Relaxed structures from a DFT study of these cases, among others:
- the reaction GaBr2* + F* + HBr(g) → GaBr3* + HF(g) at a top Ga atom (originally bonded to 5 F) on GaF3(01-12) at its fivefold site
- the reaction GaBr3* → Ga vacancy + GaBr3(g) at a top Ga atom (originally bonded to 5 F) on GaF3(01-12) at its fivefold site
- the reaction Ga* + 3 F* → Ga vacancy + GaF3(g) at a top Ga atom (originally bonded to 5 F) on GaF3(01-12) at its fivefold site
- the reaction Ga* + 3 F* + 3 HBr(g) → Ga vacancy + GaBr3(g) + 3 HF(g) at a top Ga atom (originally bonded to 5 F) on GaF3(01-12) at its fivefold site
- the vacancy left by removing a top Ga atom (originally bonded to 5 F) and 3 F on GaF3(01-12) at its fivefold site
- the etch reaction GaF3(s) + 3 HBr(g) → GaBr3(g) + 3 HF(g) of bulk GaF3 (R-3c)
- gaseous GaBr3
- the reaction GaBr2* + F* + SiBr4(g) → GaBr3* + SiFBr3(g) at a top Ga atom (originally bonded to 5 F) on GaF3(01-12) at its fivefold site

They can include metastable forms and reference structures, such as a clean host or a free molecule. Learned potentials proposed many of the starting structures, and made any amorphous part.

A slab (Br3F141Ga48), relaxed in r2SCAN+rVV10 with the first 56 atoms held:
192
Lattice="14.2072 0 0 0.9766 14.1736 0 0 0 30" pbc="T T F"
F 6.819 0.623 6
F 13.922 0.623 6
F 3.511 4.167 6.001
F 10.614 4.166 6
F 7.306 7.71 6
F 14.411 7.71 6
F 3.999 11.253 6
F 11.103 11.253 6
F 2.131 0.551 7.268
F 9.235 0.551 7.268
F 4.355 1.89 7.332
F 11.459 1.89 7.331
F 5.927 4.095 7.269
F 13.031 4.095 7.268
F 1.047 5.433 7.332
F 8.151 5.433 7.331
F 2.62 7.638 7.269
F 9.723 7.638 7.268
F 4.843 8.977 7.332
F 11.947 8.977 7.331
F 6.415 11.182 7.269
F 13.519 11.181 7.269
F 1.536 12.52 7.332
F 8.639 12.52 7.331
Ga 0.254 0.226 7.605
Ga 7.357 0.226 7.605
Ga 4.05 3.77 7.606
Ga 11.153 3.77 7.605
Ga 0.742 7.313 7.606
Ga 7.846 7.313 7.605
Ga 4.538 10.857 7.606
Ga 11.642 10.857 7.605
Ga 3.792 0.278 8.02
Ga 10.896 0.278 8.02
Ga 0.484 3.821 8.02
Ga 7.588 3.821 8.02
Ga 4.28 7.365 8.02
Ga 11.384 7.365 8.02
Ga 0.973 10.908 8.02
Ga 8.076 10.908 8.02
F 7.137 2.047 8.249
F 14.241 2.047 8.249
F 2.252 3.317 8.225
F 9.355 3.317 8.225
F 3.829 5.591 8.25
F 10.933 5.591 8.249
F 6.048 6.86 8.226
F 13.151 6.86 8.225
F 7.626 9.134 8.249
F 14.729 9.134 8.25
F 2.74 10.403 8.226
F 9.844 10.403 8.225
F 4.318 12.678 8.249
F 11.421 12.678 8.249
F 6.536 13.947 8.225
F 13.639 13.947 8.225
F 4.586 3.442 9.461
F 11.667 3.447 9.482
F 1.228 7.031 9.521
F 8.315 7.024 9.504
F 5.068 10.532 9.464
F 12.17 10.534 9.451
F 1.761 14.064 9.463
F 8.858 14.07 9.462
F 3.416 0.876 9.713
F 10.527 0.865 9.716
F 7.233 4.424 9.71
F 14.318 4.414 9.704
F 3.933 7.99 9.703
F 10.981 7.962 9.699
F 7.696 11.497 9.714
F 14.779 11.562 9.683
F 2.489 4.407 10.841
F 13.329 7.963 10.796
F 1.534 9.358 10.778
F 2.956 11.535 10.838
F 10.047 11.521 10.848
F 12.882 0.846 10.88
F 5.771 0.887 10.855
F 1.023 2.213 10.871
F 8.134 2.233 10.857
F 9.596 4.415 10.9
F 4.837 5.787 10.9
F 11.935 5.762 10.906
F 5.301 12.874 10.881
F 12.397 12.865 10.885
F 6.245 7.978 10.96
F 8.592 9.321 10.961
Ga 0.482 0.444 11.212
Ga 7.578 0.47 11.209
Ga 4.284 4.008 11.212
Ga 4.747 11.096 11.206
Ga 11.851 11.087 11.195
Ga 11.403 3.991 11.262
Ga 8.059 7.54 11.305
Ga 0.924 7.591 11.352
Ga 1.196 11.065 11.402
Ga 4.033 0.474 11.475
Ga 11.129 0.459 11.487
Ga 0.737 4.016 11.452
Ga 7.843 4.008 11.469
Ga 4.483 7.565 11.468
Ga 11.635 7.554 11.452
Ga 8.302 11.113 11.479
F 2.228 0.047 11.844
F 9.318 0.043 11.839
F 13.157 3.531 11.817
F 6.029 3.569 11.808
F 2.733 7.116 11.82
F 9.827 7.069 11.773
F 11.332 9.396 11.803
F 6.488 10.699 11.84
F 13.601 10.701 11.812
F 8.004 12.946 11.828
F 3.75 2.294 11.85
F 10.845 2.268 11.851
F 0.432 5.8 11.861
F 7.512 5.816 11.854
F 4.218 9.399 11.864
F 0.959 12.897 11.858
F 0.091 1.033 13.013
F 7.195 1.122 12.977
F 3.923 4.627 12.997
F 0.611 8.283 12.955
F 4.355 11.735 12.987
F 11.465 11.721 12.986
F 11.135 4.543 13.058
F 7.667 8.095 13.107
F 4.557 0.114 13.245
F 1.305 3.565 13.18
F 8.398 3.655 13.212
F 12.204 7.305 13.226
F 1.781 10.749 13.179
F 8.852 10.855 13.236
F 11.661 0.098 13.259
F 4.927 7.248 13.312
F 10.062 8.447 13.879
F 9.586 1.062 14.444
F 12.044 2.403 14.44
F 6.331 4.562 14.354
F 8.674 6.041 14.423
F 6.735 11.729 14.389
F 13.846 11.717 14.358
F 2.457 0.96 14.458
F 4.916 2.401 14.47
F 9.154 13.14 14.479
F 13.486 4.642 14.567
F 1.704 5.897 14.601
F 5.379 9.533 14.586
Ga 0.656 0.764 14.711
Ga 7.773 0.762 14.67
Ga 4.546 4.206 14.657
F 12.337 9.571 14.749
Ga 4.957 11.328 14.658
Ga 12.031 11.394 14.675
Ga 11.659 4.182 14.823
Ga 8.48 7.862 14.809
F 1.958 13.065 14.817
Ga 11.481 7.816 14.932
Ga 1.44 11.266 14.908
Ga 1.121 4.285 14.958
Ga 8.13 4.274 15.038
Ga 4.294 0.658 15.089
Ga 11.373 0.725 15.083
Ga 4.972 7.668 15.118
Ga 8.523 11.403 15.072
F 11.22 5.972 15.159
F 9.916 3.733 15.318
F 3.272 10.892 15.322
F 6.142 0.254 15.387
F 7.609 2.413 15.437
F 0.572 2.463 15.429
F 2.933 3.69 15.39
F 8.068 9.584 15.376
F 10.382 10.986 15.417
F 13.249 0.32 15.461
F 4.511 5.836 15.525
F 6.745 7.416 15.546
F 4.794 12.981 15.463
F 11.955 13.034 15.489
F 9.904 7.834 16.122
F 3.812 8.259 16.249
F 0.807 10.499 16.322
F 7.712 4.833 16.639
Br 13.285 7.59 16.584
F 3.884 1.217 16.69
F 11.017 1.263 16.703
F 12.136 4.169 16.691
F 8.126 11.959 16.679
Br 1 4.631 17.528
Ga 13.016 5.457 17.695
Br 12.048 5.634 19.701
